Simulation summary

Compound & Space group & Functional & Resistivity at 300 K [μΩ cm] \\
\hline
TiPdSi2 & Pmn21 & GGA-PBEsol & 92.3 \\
NiAg$_7$ & Fm$\bar{3}$m, #225 & GGA-PBEsol & 2.9 \\
LaCoAl$_6$ & P4/mmm, #123 & r²SCAN & 20.5 \\
TiRh$_2$Zn & P4/mmm, #123 & GGA-PBEsol & 19.3 \\